Calculated properties

| Crystal | Space group | Functional | Strong optical absorption onset E_onset at 10 μm⁻¹ [eV] | Reflectance (589 nm) [%] | Refractive index at a wavelength of 589 nm | Optical constant k at λ = 589 nm | Refractive index at a wavelength of 193 nm | Optical constant k at λ = 193 nm |
|---|---|---|---|---|---|---|---|---|
| IrRhP4 | Pc | LC-ωPBE | 6.301 | 24.31 | 2.945 | 0.000 | 4.515 | 0.378 |